{"compound": "4H-SiC", "system": "Cr at the C position, 4H phase, k site of the C sublattice, charge state 0, spin moment 2 μ_B per defect, Cr relaxed off-center as in a vacancy–interstitial complex, defect density 1e20 cm⁻³, averaged over crystal directions", "method": "PBEsol (partly with r²SCAN force constants) + T-matrix and Boltzmann transport", "remark": "the same calculation in r2SCAN missed its lab check; leaves out scattering by the defect's spin or reorientation; from a small supercell, whose images affect the defect strongly", "relative decrease in lattice thermal conductivity κ_L at room temperature [%]": 65, "excess thermal resistivity at room temperature [m K/kW]": 4.4}